The reaction O-H* + MoO2Cl2 → O-MoO2Cl* + HCl at a full inhibitor layer of (dimethylamino)trimethylsilane (bound by SiMe3(NMe2) + H* → SiC3H9* + C2H7N; 0.7 per nm²) on methylated amorphous SiO$_2$ as a model for SiOCH, with 2.8 Si–CH$_3$ nm⁻² and 1.4 OH nm⁻² (in-plane cell area 1.45 nm², pressure of the gas 10 Pa) was studied in transition-state theory on rev-vdW-DF2//r²SCAN+rVV10 (remark: not checked against measurements; one patch of a glass that a learned potential made; the slab may have a lower form; with estimated vibrations), where its Arrhenius activation energy of the reaction from the adsorbed state (400 °C) equals 1.01 eV, its log10 of the rate constant of the reaction from the adsorbed state in s⁻¹ (400 °C) equals 4.9, its log10 of the reverse rate constant in s⁻¹ (400 °C) equals 8.7 and its log10 of the reaction probability per collision (400 °C) equals -9.4.